Simulation summary

When Ge2Si [No. 20] is calculated with DFT-r2SCAN, the mass per unit volume is 4.814 g/cm3, the average distance from each atom to its closest neighbor is 2.428 Å, the unit-cell parameter a is 8.270 Å, the unit-cell parameter b is 8.294 Å, the c-axis length is 6.975 Å and the average bond length from Ge to its 4 closest atoms is 2.458 Å.